When Co substituting for Rh in NaRhSe2 in R-3m (1 in 7) is calculated with GGA-PBEsol, the ΔE_sub is 0.39 eV.
When monoclinic Ga₆Al₉As₂P₁₀Sb₃ in C2 (pair in the middle configuration) is calculated with HSE, the cell length a is 5.634 Å, the b is 28.16 Å, the lattice parameter c is 8.907 Å and the minimum As–As separation is 5.388 Å.
When tetragonal BaEuTi₂O₅ (barium europium titanium oxide) in I4mm is calculated with MACE-MPA-0 (machine-learned potential), the bulk modulus K is 123 GPa.
When a (0 1 0)-oriented surface of orthorhombic MgTe₂ (magnesium telluride) in Pnnm (thickness t = 14.1 Å) is calculated with GGA-PBEsol, the specific surface energy is 0.36 J/m2.
We ran PBEsol+SOC on Co substituting for W in 2H-WSe2 in P63/mmc (1 in 8) and found that its net spin magnetisation per cell is 1.027 μB, its maximum spin magnetic moment on a single atom is 0.730 μB and its maximum on-site orbital magnetic moment (absolute value) is 0.017 μB.
We ran HSE on monoclinic Zn₂Ge₂SbP₃ in C2 and found that its calculated band gap is 1.45 eV.
We ran HSE on a (1 0 0)-oriented monoclinic ordered In₀.₅Ga₀.₅S surface in C2/c (thickness t = 11.7 Å) and found that its EA is 4.96 eV.
When a (0001)-oriented surface of rhombohedral YBiO₃ (yttrium bismuth oxide) in R-3 (thickness t = 14.8 Å) is calculated with HSE, the EA is 3.07 eV.
We ran HSE on orthorhombic Sr₂Ga₃ intermetallic in Cmcm and found that its formation energy is -0.48 eV atom⁻¹.
We ran HSE on a neutral Ni-on-Co antisite (next to 4 B, 3 Co, 5 Fe and 3 Ni) in Fe3Co4NiB4 in Cmm2 (36-atom cell) and found that its electronic density of states near the Fermi level (within about 0.4 eV) is 0.226 states/eV per atom, its spin polarization near the Fermi level is 1.50 %, its net spin magnetisation per cell is 42.53 μB and its maximum spin magnetic moment on a single atom is 2.966 μB.
We ran HSE on monoclinic Mg₄CdBeS₃Te₃ in Cm and found that its calculated band gap is 2.72 eV.
We ran vdW-DF-cx on antiperovskite Ti₃TlC and found that its electronic density of states near the Fermi level (within about 0.4 eV) is 0.771 states/eV per atom, its G_VRH is 89.05 GPa, its VRH-averaged elastic modulus E is 224.4 GPa, its C11 is 299.9 GPa, its C12 is 83.72 GPa and its C44 is 78.21 GPa.